Calculated properties

amorphous InGaZnO4 of low density (5.53 g/cm³), O atom (neighbours Ga at 1.83 Å (which has 4 O), Zn at 1.99 Å (4 O), In at 2.06 Å (4 O); 2.72 Å from the defect) at an O vacancy (charge +1; the missing O was bonded to 3 In; nearest metals In at 1.9 Å, In at 2.0 Å, In at 2.6 Å, Ga at 2.9 Å and In at 3.1 Å) | r²SCAN (remark: a learned potential made the glass; this form is never the stable one in HSE06) | local s spin magnetization inside the PAW sphere 0.005 electrons | l = 1 projected spin population in the atom's PAW augmentation sphere 0.079 electrons
Σ59 (3 3 10)[1-10] symmetric tilt grain boundary in bcc Mo | PBEsol (remark: the same calculation in r2SCAN missed its lab check) | excess energy of the grain boundary per unit area 2.151 J m-2
hydroxylated (101) surface of α-cristobalite SiO2, 4.9 OH nm⁻², all single silanols, reaction O-H* + Ir(MeCp)(chd) → O-Ir(chd)* + MeCpH (first ligand exchange; chd = 1,3-cyclohexadiene), surface supercell of 1.63 nm² | r2SCAN+rVV10 (remark: this method missed its lab check on barriers) | E_a (relative to the adsorbed state) 1.57 eV | transition state energy with respect to the isolated reactants 0.65 eV | reverse reaction barrier relative to the adsorbed product state 0.66 eV | max(E_j − E_i) over all states i and later states j of the reaction path, including the desorbed state 2.41 eV
titanium-doped HfO2 in the polar Pca2_1 phase, Ti on 3.12% of cation sites, no applied stress, random alloy modelled by one Hf31TiO64 SQS, single-domain, axis convention: 1 the longest axis, 3 parallel to P on the fluorite-referenced branch | PBEsol (remark: not checked against measurements) | e33 -1.40 C m⁻² | e31 -1.80 C m⁻² | e32 -1.54 C m⁻² | e15 -0.30 C m⁻² | e24 0.70 C m⁻²
trimethyl(pyrrolidino)silane adsorbed on amorphous HfO2 with 6.7 OH per nm², adsorbed without dissociation, 0.84/nm² | r2SCAN+rVV10 (remark: one small patch, and a learned potential made the glass) | Q_Bader(adsorbate), net 0.02 e | vacuum level shift upon adsorption -0.36 eV
bare Ru(0001), p-toluidine adsorbed, 1.01 nm² cell | r2SCAN+rVV10 | adsorption energy for molecular (undissociated) adsorption, negative if favorable -3.61 eV